rutile TiO$_{2}$ (#136), F$_{\mathrm{O}}$–F$_{\mathrm{O}}$ center, charge +1, spin 1/2, about C1 symmetry, nucleus: Ti with 6 O at 1.86 to 2.03 Å, 2.87 Å from the atom with the most spin / HSE06 hybrid DFT (remark: hardly checked against measurements for such a metal; this charge is never the stable one; the orbital term is left out, and may be large) / axial ⁴⁷Ti hyperfine coupling b (A∥ = a + 2b): -1.05 MHz
lone S adatom on Ti-terminated TiN(111) with nothing else adsorbed / r2SCAN+rVV10 (remark: not checked against measurements; the slab's magnetism may be an artefact) / adsorption energy from the free atom (negative if bound): -7.022 eV
monoclinic ZrO$_{2}$, N$_{\mathrm{O}}$–Hf$_{\mathrm{Zr}}$ center, charge 0, spin 1/2, on the O site with 3 Zr at a mean 2.09 Å, about C1 symmetry, nucleus: Hf with 6 O at 2.04 to 2.24 Å and 1 N at 2.11 Å, part of the defect, 2.11 Å from the atom with the most spin / HSE06 hybrid DFT (remark: this charge is never the stable one; the isotropic part lacks core polarization) / principal ¹⁷⁷Hf hyperfine value (smallest in size): -22.2 MHz / principal ¹⁷⁷Hf hyperfine value (middle in size): -23.7 MHz / principal ¹⁷⁷Hf hyperfine value (largest in size): -25.5 MHz
Nb diffusion along the Σ7 (321)[-111] symmetric tilt grain boundary in bcc Mo / RPBE (remark: the same calculation in r2SCAN missed its lab check; may depend on the cell's width) / activation energy in the easiest direction minus the bulk's: -1.04 eV / activation energy in the easiest direction minus the bulk's, plus the segregation energy: -1.28 eV
α-cristobalite SiO2(101) with 4.9 single silanols per nm², band of the symmetric B-Cl stretch of Cl bonded to B (mixed with the skeletal bend at B bonded to two Cl and O; motion of the slab's own bonds; one mode per cell) at the reacting site after the step O-H* + BCl3 → O-BCl2* + HCl, 1.6 nm² cell / rev-vdW-DF2 (remark: the product may have lower forms) / mean length of the stretching bonds: 1.765 Å
cubic Sc$_{2}$O$_{3}$, Br$_{\mathrm{O}}$ / G₀W₀@r2SCAN + r2SCAN relaxation energies (remark: the host's gap may be too narrow; not converged with the cell's size; not checked against measurements) / transition level above valence band (+2/+1): 0.37 eV
Pt(MeCp)Me3 adsorbed on bare Si(100), with buckled dimers (p(2×2)), not dissociated, surface concentration 0.85E14 cm-2 / r2SCAN+rVV10 (remark: this method missed its lab check; partly dissociated, with a bond stretched by over 18%; at best metastable, as a reacted form is lower in r2SCAN+rVV10) / adsorption energy (negative if bound): -2.90 eV
ZnTe (F-43m), Sn on Zn's site, net spin 0 μB at charge +2 and 1 μB at charge +1 / HISS (remark: such barriers missed their lab check, and real ones can be far lower) / Marcus capture barrier (electron capture at charge +2): 1.20 eV / classical capture barrier from the configuration-coordinate curves (hole capture at charge +1): 0.30 eV / Marcus capture barrier (hole capture at charge +1): 0.22 eV
post-reaction complex of the gas-phase protolysis Ir(CH$_{3}$O)$_{2}$F$_{4}$ + CH$_{3}$OH → Ir(CH$_{3}$O)$_{3}$F$_{3}$ + HF, quartet spin state / PBE0-D3(BJ)//ωB97X-D3(BJ) (remark: not checked against measurements; strong spin-orbit coupling is left out) / enthalpy at 298 K relative to the separated reactants: -65.8 kJ/mol
acac* + N$_{2}$H$_{4}$* → Hacac* + NH$_{2}$NH* on Ir(100), Hacac: acetylacetone (enol), acac: acetylacetonate / r2SCAN+rVV10//rev-vdW-DF2 (remark: not checked against measurements) / reaction energy (each species adsorbed separately): -0.29 eV
free-standing Hf$_{0.5}$Zr$_{0.5}$O$_{2}$ slab (parent phase: tetragonal P42/nmc, orientation: (101), cation layers: 6), hkl in the 3.6 × 3.6 × 5.2 Å setting, alternating-plane Hf/Zr ordering, unpassivated, 1 Mg-substituted Hf sites and 1 O vacancy per 45 Å² cell, dopants in the first cation layer from the surface / one-shot HSE06 on r2SCAN+rVV10 orbitals and geometries (remark: not checked against measurements; the doped film is only metastable) / solution energy (taking up rock-salt MgO and giving off monoclinic HfO2): -0.111 eV per Mg
amorphous In-Ga-Zn oxide (In:Ga:Zn = 2:3:1), Ga atom (bonded to 4 O; 3.08 Å from the defect) at an O vacancy holding one H (charge -1; as H on metal; the missing O was bonded to 1 In, 2 Ga and 1 Zn; nearest metals In at 1.6 Å, Ga at 2.0 Å, Ga at 2.1 Å, Zn at 2.7 Å and Ga at 3.5 Å) / LAK on r2SCAN geometries (remark: such values missed their lab check; a learned potential made the glass; it may ionize in a larger cell; metals trap two of the electrons, and in HSE06 such forms are almost never as stable as charge +1) / quadrupole coupling C_Q of ⁷¹Ga: -13.6 MHz
SiH$_{3}$SiH$_{2}$(ads) on Si-precovered Ru(10$\bar{1}$5) with an Si areal density of 5.9 × 10^14 cm⁻², 1.35 nm² surface supercell / RPBE//rev-vdW-DF2 (remark: the same calculation in rev-vdW-DF2 missed its lab check on clean surfaces; an adsorbate has partly split; an adsorbed state may be short-lived; the clean surface was searched harder than the layer) / change in adsorption energy from the clean surface (positive if weaker): 0.35 eV
GaAlSb$_{2}$ (#115), Rh$_{\mathrm{Ga}}$, chemically ordered alloy / HSE06 hybrid DFT / distance from the Rh atom to its nearest neighbour, Sb (charge +1): 2.55 Å / displacement of the Rh atom from the lattice site (charge +1): 0.10 Å / distance from the Rh atom to its nearest neighbour, Sb (charge 0): 2.54 Å / displacement of the Rh atom from the lattice site (charge 0): 0.27 Å / distance from the Rh atom to its nearest neighbour, Sb (charge -1): 2.59 Å / displacement of the Rh atom from the lattice site (charge -1): 0.04 Å
amorphous indium gallium oxide with an atomic In:Ga ratio of 3:1, O atom (bonded to 4 In; 3.46 Å from the defect) at interstitial H (charge +1; as a hydroxyl; nearest metals Ga at 2.2 Å, In at 2.6 Å, In at 3.0 Å, Ga at 3.1 Å and In at 3.2 Å) / r2SCAN meta-GGA (remark: such values missed their lab check; a learned potential made the glass) / quadrupole coupling C_Q of ¹⁷O: 1.80 MHz / field-gradient asymmetry η: 0.89
amorphous indium gallium oxide with an atomic In:Ga ratio of 1:5, O atom (bonded to 3 Ga; to 4 Ga without the defect; 2.95 Å from the defect) at an O vacancy (charge 0; the missing O was bonded to 3 Ga; nearest metals Ga at 1.5 Å, Ga at 1.8 Å, Ga at 2.4 Å, Ga at 2.9 Å and In at 3.6 Å) / r2SCAN meta-GGA (remark: such values missed their lab check; a learned potential made the glass) / quadrupole coupling C_Q of ¹⁷O: -3.38 MHz / field-gradient asymmetry η: 0.67
amorphous gallium zinc oxide with an atomic Ga:Zn ratio of 2:1, Zn atom (bonded to 4 O at 1.89 to 2.05 Å), sample 5, generated by quenching, no defect introduced / LAK on r2SCAN geometries (remark: such values missed their lab check; a learned potential made the glass) / quadrupole coupling C_Q of ⁶⁷Zn: 23.3 MHz
reaction Hf(CpH)Cl* → Hf(CpH)* + Cl* on Hf/N-terminated HfN(100) / harmonic transition-state theory on rev-vdW-DF2 (remark: this method missed its lab check on barriers) / log10 of the forward rate constant in s⁻¹ (200 °C): 3.1 / log10 of the forward rate constant in s⁻¹ (300 °C): 4.8 / log10 of the forward rate constant in s⁻¹ (400 °C): 6.0 / log10 of the backward rate constant in s⁻¹ (300 °C, per site at unit coverages): 9.2
hydroxylated α-Al$_{2}$O$_{3}$(0001) slab bearing 15.3 bridging OH per square nanometer of surface, band of the scissor of CH2 bonded to two C (one mode per cell) at the reacting site after the step O-H* + Ru(EtCp)2 → O-Ru(EtCp)* + EtCpH, 1.4 nm² supercell / rev-vdW-DF2 (remark: not checked against measurements; the product may have lower forms) / infrared intensity (per cell, field normal to the surface): 0.0 km/mol
amorphous gallium zinc oxide with an atomic Ga:Zn ratio of 1:5, O atom (bonded to 4 Zn; 3.46 Å from the defect) at an O vacancy (charge +2; the missing O was bonded to 4 Zn; nearest metals Zn at 2.1 Å, Zn at 2.6 Å, Zn at 2.7 Å, Zn at 2.8 Å and Zn at 3.4 Å) / r2SCAN meta-GGA (remark: such values missed their lab check; a learned potential made the glass) / quadrupole coupling C_Q of ¹⁷O: -2.05 MHz / field-gradient asymmetry η: 0.17
galena (PbS) (#225), Gd$_{\mathrm{Pb}}$ / HSE06 hybrid DFT / distance from the Gd atom to its nearest neighbour, S (charge +1): 2.81 Å / displacement of the Gd atom from the lattice site (charge +1): 0.01 Å
the reactant complex of the gas-phase ligand exchange Ni(CH2CHCH2)Cp + Ga(CH3)3 → Ni(CH3)Cp + Ga(CH2CHCH2)(CH3)2, singlet / ωB97X-D3(BJ) / entropy at 298 K and 1 bar relative to the separated reactants: -182.8 J/(mol K) / total Hirshfeld charge on the first reactant's atoms: 0.11 e
HfO$_{2}$, tetragonal, S.G. P42/nmc, 6.25% of cation sites occupied by Sn, epitaxially strained to the (001) plane of the polar phase at 0% biaxial strain, in its own lowest-energy orientation, single Hf$_{30}$Sn$_{2}$O$_{64}$ SQS / DFT (PBEsol) (remark: not checked against measurements; the tetragonal cell is distorted, and is tetragonal only on average) / shortest edge of the pseudocubic cell: 5.017 Å / middle edge of the pseudocubic cell: 5.081 Å / longest edge of the pseudocubic cell: 5.234 Å
gaseous SbMe2(tBu), name: (tert-butyl)dimethylantimony / binary-encounter-Bethe (BEB) theory on G0W0 levels//ωB97X-D3(BJ) (remark: not checked against measurements) / total electron-impact ionization cross section at 10 eV: 0.575 Å² / total electron-impact ionization cross section at 12 eV: 1.67 Å² / total electron-impact ionization cross section at 15 eV: 4.22 Å² / total electron-impact ionization cross section at 20 eV: 9.87 Å² / total electron-impact ionization cross section at 30 eV: 17.5 Å² / total electron-impact ionization cross section at 50 eV: 23.0 Å²